Computed values

With r2SCAN+rVV10, we obtain for V3AsN [Cmcm, orthorhombic] a computed band-gap energy of 0.00 eV. When it is measured, the band gap is 0 eV (filled Re3B type, a metal, no gap).